tetragonal lead titanate, point defect K_Pb by DD-RSH-CAM => d_min(K–O), q = +1 2.71 angstrom, off-centre displacement of the K atom at charge +1 0.39 angstrom, d_min(K–O), q = -1 2.74 angstrom, off-centre displacement of the K atom at charge -1 0.29 angstrom